Simulation summary

With DD-r2SCANH, we obtain for ZrGe2Si3N8 (Cc) a calculated widest band gap in the vicinity of the Fermi level of 5.212 eV and a calculated energy gap between occupied and unoccupied states of 5.212 eV.